RPBE//rev-vdW-DF2 predicts that the reaction Mo(N(CH3)2)(NH3)* → Mo(N(CH3)2)* + NH3* on Mo/N-terminated β-Mo2N(001) has an energy barrier for the surface reaction from the adsorbed initial state of 0.84 eV.

optB88-vdW//rev-vdW-DF2 gives SiH2Cl2* → SiH2Cl* + Cl* on the Si-terminated Mo5Si3(110) surface (remark: the same calculation in rev-vdW-DF2 missed its lab check; it probably has a faster way to split) an energy barrier for the surface reaction from the adsorbed initial state of 1.09 eV and a transition-state level on the energy profile, with the gas-phase reactant as zero of -0.18 eV.

r²SCAN+rVV10//rev-vdW-DF2 predicts that CH4(a) → CH3(a) + H(a) on the Rh(211) facet (remark: the same calculation in rev-vdW-DF2 missed its lab check; the slab's lower magnetic state isn't used) has an energy barrier for the surface reaction from the adsorbed initial state of 0.48 eV and a transition-state level on the energy profile, with the gas-phase reactant as zero of 0.11 eV.

optB88-vdW//rev-vdW-DF2 gives bond scission in CH2CH* yielding C2H2* + H* on Si-terminated TiSi(210) (axes chosen so that b < c < a) (remark: the same calculation in rev-vdW-DF2 missed its lab check) an energy barrier for the surface reaction from the adsorbed initial state of 0.84 eV.